Simulation summary

r²SCAN gives Y3ScO6 (R-3) (under 8 GPa) a computed direct band gap of 5.415 eV.
WC predicts that Mg2CdSe2Te (Cmc21) (remark: doubtful: it includes the strain energy of another functional's geometry) has an E_f of -0.92 eV per atom.